Calculated properties

CuNiV4O12 [C2] by r2SCAN+U -> quadrupole coupling size (Ni) 23.5 MHz, highest NQR line (Ni) 11.7 MHz
Sr2CaRhO6 [P21/c, no. 14] by DFT (r2SCAN) -> gap slope with pressure 4.5 meV/GPa, theoretical gap slope with log volume -0.55 eV, log moment slope with log volume 0.14, hydrostatic bulk modulus 122 GPa
C4H6N2O4 [P-1, no. 2] by r2SCAN+rVV10 shifted to the HSE06 gap -> refractive index at long wavelengths 1.64, electronic permittivity 2.69, refractive index at 589 nm 1.66, birefringence at long wavelengths 0.352, birefringence at 589 nm 0.375, Abbe number 43
Ga(SO4)(OH) [C2/c, no. 15] by DFT (r2SCAN) -> electrons per atom (filled shells, S 3p) 1.2, band centre from the valence band top (filled shells, S 3p) -6.41 eV, electrons per atom (filled shells, O 2p) 4.9, band centre from the valence band top (filled shells, O 2p) -3.01 eV
Ra3Rh(CN)3 [P63/m, no. 176] by DFT (r2SCAN) -> energy above hull 0.0 meV/atom, cohesive energy 5.34 eV/atom, density 6.12 g/cm³, formation energy with spin-orbit coupling -0.635 eV/atom
AuGe2Te2 [C2/c, no. 15] by r2SCAN+rVV10 -> wavelength (dip in reflectance) 720 nm, reflectance (dip in reflectance) 47 %
LaPt2Ga2 [I4/mmm, no. 139] by DFT (r2SCAN) -> mean Bader basin volume (La) 21.5 Å³, mean Bader basin volume (Pt) 22.9 Å³, mean Bader basin volume (Ga) 15.3 Å³
Sr2Pd6Ge3 [P-62m, no. 189] by DFT (r2SCAN) -> volume 19.4 Å³/atom
MgPtIrO6 [P-31c, no. 163] by r2SCAN shifted to the HSE06 gap -> refractive index at long wavelengths 3.21, electronic permittivity 10.3, refractive index at 589 nm 2.24, birefringence at long wavelengths 0.269, birefringence at 589 nm 1.123, onset of direct absorption at 1 per μm 1.29 eV
LaNb3O9 [P21/m, no. 11] by DFT (r2SCAN) -> elastic constant (C44) 50.3 GPa, elastic constant (C55) 99.0 GPa, elastic constant (C66) 80.5 GPa, elastic constant (C15) -1.3 GPa, elastic constant (C25) 12.4 GPa, elastic constant (C35) -4.6 GPa
C9H11NO5 [P21, no. 4] by r2SCAN+rVV10 -> field gradient Vzz (N) -10.3 ×10²¹ V/m², field gradient's asymmetry (N) 0.07, quadrupole coupling size (N) 5.10 MHz, highest NQR line (N) 3.91 MHz
CaGe4O9 [C2] by DFT (r2SCAN) -> electron density of states mass 0.37 m_e, effective density of conduction states at 300 K 5.6e+18 per cm³, distance to the next conduction band 2.75 eV, hole mass 8.7 m_e, hole density of states mass 19 m_e, effective density of valence states at 300 K 2e+21 per cm³
USn2Cl8 [C2/m, no. 12] by r2SCAN+rVV10 -> mean Bader charge (U) 2.40 e, mean Bader charge (Sn) 1.37 e, mean Bader charge (Cl) -0.64 e
La2ScGa2 [C2/m, no. 12] by DFT (r2SCAN) -> bulk modulus 50 GPa
BiCd2HfO6 [R3] by DFT (r2SCAN) -> field gradient Vzz (Bi) 4.66 ×10²¹ V/m², field gradient's asymmetry (Bi) 0.00, quadrupole coupling size (Bi) 47.5 MHz, highest NQR line (Bi) 7.92 MHz, field gradient Vzz (Hf) 3.18 ×10²¹ V/m², field gradient's asymmetry (Hf) 0.00
ZrNiIr2 [P4/mmm, no. 123] by DFT (r2SCAN) -> nearest neighbours (Ni–Ir) 2.74 Å, nearest neighbours (Zr–Ir) 2.74 Å
KNi(SeO4)2 [P-1, no. 2] by r2SCAN+U -> distance to the next valence band of its spin 0.10 eV
BaTa2Nb2O6 [P4/mmm, no. 123] by DFT (r2SCAN) -> colour CIELAB (L*) 70, colour CIELAB (a*) -9, colour CIELAB (b*) 6, colour CIELAB (C*) 11
BiMo2S2 [P21/m, no. 11] by DFT (r2SCAN) -> nearest neighbours (Mo–S) 2.35 Å, nearest neighbours (Bi–Mo) 2.99 Å
ScZr2Al6 [P6/mmm, no. 191] by DFT (r2SCAN) -> absorption of a small sphere in water (400 to 700 nm) 11 μm²/μm³, absorption of a small sphere in water (700 to 1350 nm) 5.3 μm²/μm³
Na2CuPd2O6 [C2/m, no. 12] by DFT (r2SCAN) -> magnetic moment 0.00 μB/atom
In6MoO12 [R-3, no. 148] by DFT (r2SCAN) -> energy above hull 32 meV/atom, cohesive energy 4.72 eV/atom, density 6.94 g/cm³
Na3Ce2AgSe6 [C2/m, no. 12] by r2SCAN+rVV10 -> volume 25.3 Å³/atom
CaAu3Al3 [P21/m] by DFT (r2SCAN) -> colour CIELAB (L*) 83, colour CIELAB (a*) 1, colour CIELAB (b*) 6, colour CIELAB (C*) 6